Simulation summary

Calculations on ordered In0.25Ga0.75Te0.5Se0.5 (#8) with HSE06+D3 yield a shortest bond length from Ga to its first coordination sphere of 2.480 angstrom and a longest Ga bond length in the first coordination shell of 2.628 angstrom.
With PET-OMat-S (machine-learned potential), we obtain for Mn3Co3Ni2 (Immm) (+2% biaxial strain in the (100) plane) a V/N of 12 Å3/atom.